Simulation summary

According to RPBE, Bi at the Cu Σ3 (112)[1-10] symmetric tilt GB (fcc) (one impurity atom per 0.63 nm²) (remark: only its sign in r2SCAN was checked against measurements) has a Rice-Wang change in the work of separation per solute atom (negative if embrittling) (solute at its most stable site on either fracture surface) of -1.92 eV.
At the r²SCAN level, S impurity at the bcc-Mo Σ19(116)[1-10] STGB (one impurity atom per 0.61 nm²) (remark: only its sign was checked against measurements) shows a Rice-Wang change in the work of separation per solute atom (negative if embrittling) (solute left where the cleavage finds it) of -1.26 eV and a change in the work of separation per area (solute left where the cleavage finds it) of -0.33 J/m².